DFT results

An O atom (bonded to 2 Ga and 1 Zn; 3.17 Å from the defect) at interstitial H (charge -1; as a hydroxyl; nearest metals Zn at 2.4 Å, Ga at 2.5 Å, Ga at 2.7 Å, Zn at 2.9 Å and Zn at 2.9 Å) in amorphous InGaZnO4 was studied in r2SCAN (remark: not checked against measurements; a learned potential made the glass; it may ionize in a larger cell; metals trap two of the electrons, and in HSE06 such forms are almost never as stable as charge +1; without the cell's charged background, about 0.2 eV higher per unit of positive charge; with the core hole its sign may differ), where its initial-state O 1s binding-energy shift (relative to its element's mean in the defect-free film) equals -0.17 eV and its initial-state O 1s binding-energy shift (relative to the same atom without the defect) equals -0.21 eV.